| formula | space group | case | functional | density of states within about 0.2 eV of the Fermi level [states/eV per atom] |
|---|---|---|---|---|
| trigonal TiMo2Se6 | P3m1, No. 156 | -1% biaxial strain in the (0001) plane | r2SCAN | 0.136 |
| tetragonal V3Se2 | I4/mmm, No. 139 | on the lattice of V3S2 | HSE06 | 0.437 |